bare Si0.5Ge0.5(100), with buckled dimers (p(2×2)) versus amorphous SiO2 with 4.1 OH per nm², initial uptake of methylsilane with no inhibitor, gas-phase precursor at a pressure of 10 Pa | transition-state theory on rev-vdW-DF2//r2SCAN+rVV10 (no better than guessing on published processes) (remark: this method missed its lab check on sticking probabilities; first steps on ideal surfaces, not a film's selectivity; one patch of a glass that a learned potential made; the limits are for a further step that takes 1 s or no time; the slab has a lower form; this approach missed its lab check on selectivity) | common logarithm of the uptake rate on the bare SiGe surface normalized to that on SiO2 (lower limit, 400 °C) 6.9 | common logarithm of the uptake rate on the bare SiGe surface normalized to that on SiO2 (lower limit, 500 °C) 4.5 | common logarithm of the uptake rate on the bare SiGe surface normalized to that on SiO2 (lower limit, 600 °C) 2.6 | upper bound of the log10 uptake rate on bare SiGe relative to SiO2 at 400 °C 8.2 | upper bound of the log10 uptake rate on bare SiGe relative to SiO2 at 500 °C 7.3 | upper bound of the log10 uptake rate on bare SiGe relative to SiO2 at 600 °C 6.6